| compound | symmetry | case | theory | valence band maximum below the vacuum level [eV] |
|---|---|---|---|---|
| Mn2CuAs2O8 | P-1 | (001) surface, 12.3 Å film | r²SCAN+rVV10 | 5.8 |